DFT results

The reaction MoF6 → MoF4* + F* + F* (in which further bonds part too) on clean (110) surface of tantalum (lateral cell area: 1.23 nm²) was studied in optB88-vdW//r2SCAN+rVV10 (remark: not checked against measurements; other bonds change too), where its ΔE, separated reactants → adsorbed products equals -7.17 eV.

The reaction Si-H* + Hf(NEtMe)4 → Si-Hf(NEtMe)3* + HNEtMe (Hf(NEtMe)4 = tetrakis(ethylmethylamido)hafnium) on α-cristobalite SiO2(101) with 4.9 Si-H per nm² (1.63 nm² cell) was studied in ωB97M-V//r2SCAN+rVV10 (remark: not checked against measurements), where its ΔE, separated reactants → adsorbed products equals -0.01 eV, its reaction energy between isolated reactants and isolated products equals 0.41 eV and its product desorption energy equals 0.42 eV.